DFT results

| Compound | Space group | Theory | Bulk resistivity at room temperature [micro-ohm cm] |
|---|---|---|---|
| YV2Al4 | I4/mmm | r²SCAN | 26.4 |
| MgScZr | P4/nmm | r²SCAN | 42.6 |